Calculated properties

Compound & Symmetry & System & Method & Remark & Calculated band gap [eV] \\
\hline
hafnium zirconium niobium sulfide (Hf₂ZrNbS₈) & P3m1 & - & HSE06+D3(BJ) & - & 0.00 \\
cadmium manganese oxide (CdMnO₃) & I4/mcm & - & HSE06 & not the ground state & 0.74 \\
MgTaCo₂ intermetallic & Fm3̄m & on the lattice of MgTaRu2 & HSEsol & - & 0.00 \\
Rh₃Ir intermetallic & P6₃/mmc & - & r2SCAN-L & - & 0.00 \\
yttrium lutetium chromium oxide (YLuCr₂O₈) & I4̄m2 & spins alternating (001) planes & WC & - & 0.00 \\
Y3La3Ta2O14 & C2 & - & HSE06 & - & 5.14 \\
yttrium sesquiselenide (Y₂Se₃) & P3̄m1 & - & HSE06 & - & 1.79 \\
cobalt manganese vanadium sulfide (CoMnVS₄) & Cm & spins parallel & HSE06 & - & 0.00 \\
calcium arsenide (CaAs) & P6̄2m & +1% uniaxial strain along [0001] & HSE06 & - & 0.33 \\
Cu7Ag & Fm-3m & on the lattice of Pd7Ag & LDA+SOC & - & 0.00 \\
Ca2Pt2Al & Immm & +1.5% uniaxial strain along [001] & HSE06 & - & 0.00 \\
strontium chromium tantalum oxide (Sr₂CrTaO₆) & Fm3̄m & spins ferromagnetic & HSE06 & - & 3.65 \\
Hf3SSe3Te2 & Cm & +0.8% biaxial strain in the (100) plane & rev-vdW-DF2 & - & 0.00 \\
barium bismuth arsenide (Ba₃BiAs₄) & Immm & - & HISS & - & 0.00 \\
CsGeO₆I & P312 & - & HSE06 & - & 4.67 \\
Ti₄NiAg intermetallic & P4/mmm & -2% biaxial strain in the (110) plane & HSEsol & - & 0.00 \\